Computed values

compound, space group, system, functional, remark, result
half-Heusler SnAuMg, "F-43m, No. 216", -, RPBE + Boltzmann transport with electron-phonon scattering, the same calculation in r2SCAN missed its lab check on Hall coefficients for a constant mean free path, "ordinary RH (295 K, B → 0) 2.98 ×10⁻¹⁰ m³/C; phonon-limited μH(295 K) 32 cm² V⁻¹ s⁻¹"
dissociation of adsorbed PO into adsorbed O and P on Ru(0001), -, -, RPBE//rev-vdW-DF2, -, activation barrier relative to the adsorbed reactant 1.05 eV
gaseous Ru(PF3)2, -, name: bis(trifluorophosphine)ruthenium, binary-encounter-Bethe (BEB) theory on Hartree-Fock orbitals with an ωB97M-V threshold, not checked against measurements; Hartree-Fock's electronic state may differ from DFT's; a ground state's spin is unsure, σ_max (total electron-impact ionization) 15.4 Å²; electron impact energy at maximum σ_ion 103 eV
Si(110)/SiO2 interface, -, "Si dangling bond (backed by three Si, a centre of the Pb family) near the interface, 0.7 Å into the Si from interface 2, total charge 0, reaction: Si• + H2O → Si-OH + H", r²SCAN+rVV10, "one path at one site in one model; the bonds that change differ from those named; the released atom ends up bonded, not free; the products have a lower arrangement; not checked against measurements", reverse energy barrier 0.57 eV
amorphous InGaZnO4 of low density (5.53 g/cm³), -, "Zn atom (bonded to 4 O; to 5 O without the defect; 3.72 Å from the defect) at interstitial H (charge -1; as a hydroxyl; nearest metals Ga at 2.4 Å, Zn at 2.5 Å, In at 3.1 Å, Ga at 3.4 Å and Zn at 3.6 Å)", LAK on r²SCAN geometries, "such values missed their lab check; a learned potential made the glass; metals trap two of the electrons, and in HSE06 such forms are almost never as stable as charge +1; includes a lasting rearrangement of the glass; the sign means little, as η is near 1", C_Q (e²qQ/h) of ⁶⁷Zn -21.1 MHz
Si(111) with every top Si atom bearing a single H, -, "etch step (*Si)3SiH + CF2(g) → (*Si)2SiH-CF2-*Si (CF2 inserting into the Si-Si back bond), simulation cell with a 1.15 nm² cross-section parallel to the surface", r²SCAN+rVV10, -, ZPE correction to the activation energy from the adsorbed state 0.05 eV; change in zero-point energy from the separated reactants to the transition state 0.07 eV; zero-point vibrational energy correction to the adsorption energy before reaction 0.01 eV; ZPE(product) − ZPE(separated reactants) 0.11 eV
TiSi2, "Fddd, No. 70", "isolated [100] wire in vacuum, 0.58 nm in diameter,, a shortest and c longest, Ti3Si6 per period, 9 atoms in total", RPBE on rescaled r²SCAN geometries, not checked against measurements; partly reconstructed from the ideal cut, energy per atom relative to the bulk crystal at 0 K 0.995 eV/atom; excess energy per unit nominal surface area at 0 K 1.62 J/m^2
"the aqueous conversion of [Hf(C3H2O4)(OH)2(H2O)3] (distorted pentagonal bipyramidal, singlet, ligand bound by 2 carboxyl O) to [Hf(C3H2O4)(OH)2(H2O)2] (octahedral, singlet, ligand bound by 2 carboxyl O)", -, "balanced by liquid water; ligand, in any protonation state: malonate", r²SCAN-D4/SMD//B3LYP-D4 with no outer waters, not checked against measurements, ΔG° at 25 °C -9.0 kJ mol⁻¹
β-Si3N4(0001) surface terminated with 6.0 NH2 and 6.0 NH per nm², -, "band of the symmetric N-H stretch of hydrogen-bonded NH2 bonded to Hf and Si (one mode per cell) at the reacting site before the step N-HfCl3* + NH3 → N-HfCl2(NH2)* + HCl (earlier: HfCl4 binds at N-H and loses Cl as HCl), cell covering 1.5 square nanometres", DFT (PBEsol), "not checked against measurements; rough, from few k-points", total in-plane IR intensity per cell (both components added) 170 km/mol
AlN, P63mc, "basal 30° Shockley partial, Burgers vector 1/3⟨1-100⟩, line along ⟨11-20⟩, glide plane (0001), core structure: Al core: glide set, with its core atoms paired along the line; N core: glide set, unreconstructed, dipole array with cores 14 Å apart", DFT (r2SCAN), "not checked against measurements; the cell has little or no gap, so it may not be converged", "minimum Al-N bond length in the N core 1.81 Å; max. Al-N bond length, N core 1.96 Å"
amorphous 5:1:6 indium-gallium-zinc oxide, -, "O atom (bonded to 2 Ga and 1 Zn at 1.82 to 1.95 Å), sample 4, generated by quenching, no defect introduced", DFT (r2SCAN), such values missed their lab check; a learned potential made the glass, ¹⁷O QCC (C_Q) 5.20 MHz; quadrupolar asymmetry 0.33
amorphous 4:1:1 indium-gallium-zinc oxide, -, "O atom (neighbours In at 2.05 Å (which has 6 O), In at 2.11 Å (6 O), In at 2.15 Å (6 O)), no defects, quench #4, broadening = 1 eV, energy calibrated to expt. ZnO peak", r²SCAN with half a core hole, such values missed their lab check; a learned potential made the glass, O K-edge absorption onset at a cross section of 0.25 Mb 530.83 eV; intensity-weighted mean energy of the O K-edge absorption (528–548 eV) 538.40 eV; O K-edge XANES peak energy (peak 1 of 4) 533.6 eV; photon energy of O K-edge absorption peak 2 of 4 537.4 eV; oxygen K-edge NEXAFS peak position (3rd peak out of 4) 539.6 eV; position of the 4th of 4 absorption peaks at the O K edge 542.4 eV
anatase polymorph of TiO2 with 1 Ba and 2 Ta incorporated substitutionally at Ti sites for every 8 formula units, -, "lowest-energy configuration found, zero stress, space group P2", DFT (PBEsol), not checked against measurements, lowest optical phonon frequency ω(Γ) for the 24-atom cell with no LO-TO correction 51 cm-1; maximum zone-center optical frequency ω_max for the 24-atom cell excluding LO-TO splitting 920 cm-1
amorphous 10:1:1 indium-gallium-zinc oxide, -, "In atom (neighbours O at 2.04, 2.05, 2.10, 2.24 and 2.32 Å; nearest metal In at 3.06 Å; 2.05 Å from the defect) at an O vacancy (charge +2; the missing O was bonded to 2 In and 1 Ga; nearest metals In at 2.0 Å, In at 2.2 Å, Ga at 2.3 Å, In at 3.6 Å and Zn at 3.8 Å)", HSE06 ΔSCF on r²SCAN geometries, "not checked against measurements; a learned potential made the glass; includes a lasting rearrangement of the glass; without the cell's charged background, about 0.2 eV higher per unit of positive charge", In 3d core-level binding energy shift relative to the In average in the defect-free film 0.21 eV
the aqueous oxidation of the Si-Ge bond of SiH2(GeH3)-GeH3 (a cluster model of SiGe) by HO2⁻, -, "3 further explicit waters, etchant at 1 mol/L, multistep oxidation", ωB97M-V/SMD//B3LYP-D4, this method missed its lab check; ωB97M-V's barriers for Ge and SiGe are far above those from measured etch rates, gas-phase electronic component of the free-energy barrier at 25 °C -82.5 kJ mol⁻¹; implicit solvation term in ΔG‡ (25 °C) 83.2 kJ mol⁻¹; vibrational zero-point term in the activation Gibbs energy at T = 25 °C 4.3 kJ mol⁻¹; thermal correction to ΔH‡ at 25 °C (ZPE not included) 1.1 kJ mol⁻¹; activation entropy term −TΔS‡ at 25 °C 51.0 kJ mol⁻¹
amorphous In_5Ti_1O_x, -, -, hybrid DFT (HSE06), a learned potential made the glass; not checked against measurements, mean conduction-band effective mass 0.302 m₀
gas-phase ion-pair formation e⁻ + GaMe2(SiH3) → GaMe2⁺ + SiH3⁻ + e⁻, -, -, PBE0-D3(BJ)//ωB97X-D3(BJ), not checked against measurements, thermodynamic threshold (T = 0 K) 7.48 eV
GaAs, "F-43m, No. 216", "substitutional B on the Ga site at the (111) intrinsic stacking fault, charge state 0", HSE06 on r²SCAN geometries (VASP), not checked against measurements, segregation energy at the site closest to the fault plane (negative = bound) 0.035 eV; segregation energy at the lowest-energy site near the fault (negative = bound) -0.009 eV
N dopant at the O site of amorphous In-Ga-O with cation ratio In:Ga = 1:1, -, "O site, original bond lengths 1.83 Å (Ga), 2.09 Å (In), 2.10 Å (In)", DFT (r2SCAN), "a learned potential made the glass; not checked against measurements, and a related check on crystals missed; a single hole may be bound too weakly; one site in one model", Ec − ε(0/1−) 0.15 eV; ε(0/1−) − Ev 1.27 eV
CuAl, C2/m, "off-center H on Cu's site, the 2a Cu site, cell with β = 125°", RPBE + defect scattering theory, not checked against measurements, direction-averaged residual resistivity per atomic percent in the dilute limit 5.22 μΩ cm per at.%
one Mo atom on free-standing monolayer 1H-WSe2 with two neighbouring empty Se columns, -, -, HSE06+rVV10 on r²SCAN+rVV10 geometries, the same calculation in r2SCAN+rVV10 missed its lab check, "E_bind at the most favourable binding site, free-atom reference, positive when bound 4.75 eV; energy at the top of the pass-through barrier, relative to the atom far from the sheet -3.57 eV; energy at the most stable site relative to an adatom on the pristine sheet -3.99 eV; transition-state energy for passing through the sheet, relative to an adatom on the pristine sheet -2.81 eV"
gas-phase DEA channel WCl(OH) + e⁻ → WCl⁻ + OH, -, -, r²SCAN-D4//ωB97X-D3(BJ), not checked against measurements; a ground state's spin is unsure, thermodynamic threshold (T = 0 K) 3.36 eV
single Na atom on suspended single-layer 1T-PtS2 with one V_S in the top face, -, -, HSE06+rVV10 on r²SCAN+rVV10 geometries, not checked against measurements, "crossing barrier from the upper face to the lower face, with the landed adatom as initial state 3.42 eV; Ea for penetration of the sheet from below, from the landing site 3.31 eV"
"the aqueous conversion of [CoF2(H2O)4]⁺ (octahedral, singlet) to [CoF2(H2O)4]⁺ (octahedral, quintet)", -, -, r²SCAN-D4/SMD//B3LYP-D4 with no outer waters, not checked against measurements, ΔG° at 25 °C -16.8 kJ mol⁻¹
transition state of the gas-phase reaction Hf(CH3)2Cp2 + SiH(OSiH3)3 → HfH(CH3)Cp2 + Si(CH3)(OSiH3)3, -, singlet path; second reactant: a molecular model of a hydride; surface modeled: silica, ωB97X-D3(BJ), -, distance between the Hf and C atoms of the bond being broken 2.38 Å; Mayer bond order (MBO) of the Hf–C bond being broken 0.74; distance between the Si and H atoms of the bond being broken 1.48 Å; Mayer bond order (MBO) of the Si–H bond being broken 0.67; distance between the Hf and H atoms of the bond being made 2.02 Å; Hf–H Mayer bond order (forming bond) 0.25
two-atom system of uncharged Fe and Tc in free space, -, "lowest state found, impact parameter b = 0, vs. Ecm", scalar-relativistic LDA, not checked against measurements, internuclear separation at closest approach for E = 1 eV 1.470 Å; internuclear separation at closest approach for E = 3 eV 1.428 Å; internuclear separation at closest approach for E = 10 eV 1.332 Å; internuclear separation at closest approach for E = 30 eV 1.191 Å; internuclear separation at closest approach for E = 100 eV 0.990 Å; internuclear separation at closest approach for E = 300 eV 0.794 Å
substitutional Mo at the Ta site 1.2 Å below the Si-terminated TaSi2(10-12) surface, -, -, r²SCAN+rVV10 on rescaled rev-vdW-DF2 geometries, the same calculation in rev-vdW-DF2 missed its lab check on pure metals, "substitution energy of Mo for Ta relative to bulk Mo and bulk Ta 0.17 eV; E_seg (vs. equivalent site 4.2 Å deep, negative when this site is preferred) -0.04 eV"
NH3 precursor or reactant on an unpassivated monoclinic HfO2(001) surface, -, "molecular adsorbate, areal density 0.95 nm⁻²", RPBE-D3//r²SCAN+rVV10, "the surface is metastable, as it has a lower form", "energy of adsorption, negative when adsorption is favorable -1.32 eV"
single H atom inserted into amorphous Ti37Al27C36, -, average over simulation cells, r²SCAN on a learned potential's geometries, "a learned potential made the glass; too high, as those sites weren't relaxed in DFT", median energy of its other sites above the most stable 1.20 eV
"a single Rh adatom at a B step (with a triangular microfacet), with Ni in every second site of its edge, of Rh(111)", -, -, transition-state theory on r²SCAN+rVV10 with PBEsol's prefactor, this method missed its lab check on barriers; functionals disagree on its spin; the slab's magnetism may be an artefact; the added element's arrangement is assumed, "downhill hop rate across the step edge, per path, 25 °C 2.0 s⁻¹; downhill hop rate across the step edge, per path, 100 °C 500 s⁻¹; downhill hop rate across the step edge, per path, 250 °C 280000 s⁻¹; downhill hop rate across the step edge, per path, 400 °C 9.2e+06 s⁻¹"
H out-diffusion at the Mo(110) surface, -, "the most weakly bound atom of an adsorbed layer of 14.3 H atoms/nm² (8 per cell), with the others left on the surface, from its most stable site 2.15 to 4.3 Å deep to that up to 2.15 Å deep, no tunneling", RPBE + harmonic transition-state theory on rescaled rev-vdW-DF2 geometries and vibrations, not checked against measurements, decadic logarithm of the 200 °C rate coefficient in s⁻¹ 10.4; decadic logarithm of the 300 °C rate coefficient in s⁻¹ 11.0; decadic logarithm of the 400 °C rate coefficient in s⁻¹ 11.3
second transition state in the aqueous oxidation of the Si-Si bond of Si(OSiH3)(SiH3)(OH)-SiH3 (a cluster model of silicon with oxygen) by H2O2, -, "3 further explicit waters, etchant at 1 mol/L, multistep oxidation; at this point: Si-O forms, Si-Si breaks, O-O breaks and 3 H transfers", B3LYP-D4/C-PCM, -, d(Si–Si) for the bond to the leaving group 2.464 Å; imaginary-mode frequency νi (magnitude) 405 cm-1